Simulation summary

Crystal & System & Functional & Remark & Reactant adsorption energy (negative if bound) [eV] & Overall reaction energy, from separated reactants to separated products [eV] & pre-desorption reaction energy, from separated reactants to adsorbed products [eV] & Desorption energy of the gas-phase product [eV] \\
\hline
Si(001)-2x1:H & reaction BCl3(g) + H* → BCl2* + HCl(g) (exchange with a surface group; the two bonds swap partners) at a surface Si atom, 2.36 nm² cell & ωB97M-V//r2SCAN+rVV10 with a CCSD(T) cluster correction & not checked against measurements & -0.31 & 0.49 & 0.31 & 0.18 \\